With CCSD(T)//ωB97X-D3(BJ), we obtain for the gas-phase dissociative ionization e⁻ + InMe2Ph → InMe2⁺ + Ph + 2 e⁻ (remark: not checked against measurements) a thermodynamic threshold energy at 0 K of 9.12 eV. Calculations on the gas-phase dissociative electron attachment e⁻ + HfCl4(NCMe) → HfCl3(NCMe) + Cl⁻ (NCMe: acetonitrile) with PBE0-D3(BJ)//ωB97X-D3(BJ) (remark: not checked against measurements) yield a thermodynamic threshold energy at 0 K of 0.87 eV.